Formula	Space group	Method	Remark	Result
Ta2TiNb3	R-3m	LAK	-	calculated band gap 0.0 eV
Z-phase TaCrN	-	TPSS	-	volume 11 Å³ per atom
Li<sub>2</sub>ZnSnS<sub>4</sub>	I-42m, tetragonal	PET-OMAD-S (machine-learned potential)	-	bulk modulus 44 GPa
MgCrO2	P4/mmm	DFT (PBEsol)	not the ground state; without LO-TO splitting	highest zone-center phonon 447 cm⁻¹